A surface Ru atom (bonded to O and 9 Ru, and to Cl of the adsorbate; 1.1 Å below the adsorbate-free surface's top heavy atom; one of 2 alike) beside reacted SOCl2 (split into OS (on Ru) and 2 × Cl (on Ru)) on Ru(0001), with a quarter layer of O in hcp hollows (2×2) (coverage 0.99 per nm²) was studied in r2SCAN ΔSCF on r2SCAN+rVV10 geometries (remark: other products may be lower), where its core-level Ru 3d5/2 binding energy (from the Fermi level, calibrated to one measured line) equals 280.12 eV, its core-level Ru 3d5/2 binding-energy shift (relative to the substrate's own line) equals 0.13 eV, its initial-state part of the Ru 3d5/2 shift (relative to the substrate's own line) equals 0.19 eV and its final-state (screening) part of the Ru 3d5/2 shift (relative to the substrate's own line) equals -0.06 eV. Within transition-state theory on HSE06-D3(BJ)//r2SCAN+rVV10, the reaction O-H* + BMe3 → O-BMe2* + CH4 (first ligand exchange) on (101) surface of α-cristobalite SiO₂ with 4.9 Q³ silanols per nm² (slab area 1.63 nm² per cell) (remark: r2SCAN+rVV10 missed its lab check on barriers) is found to have a log10 of the rate constant of crossing the barrier in s⁻¹ (from the adsorbed state, 300 °C) of 3.5 and a log10 of the rate constant of crossing the barrier in s⁻¹ (from the adsorbed state, 400 °C) of 4.7. B on Si's site in diamond cubic Si in Fd-3m (charge -1, Td symmetry, atom: the defect's B, with 4 Si as neighbours) was studied in DFT-r2SCAN, where its on-site force constant (stiffest axis, with all other atoms held) equals 12.9 eV/Å², its on-site force constant (middle axis, with all other atoms held) equals 12.9 eV/Å² and its on-site force constant (softest axis, with all other atoms held) equals 12.6 eV/Å². Within ωB97X-D3(BJ), gaseous ZrF4(NHMe2)⁺ (doublet, in loosely held pieces, cation of: (dimethylamine)tetrafluorozirconium) is found to have a shortest Zr-F distance of 1.882 Å and a Zr-N distance of 4.706 Å.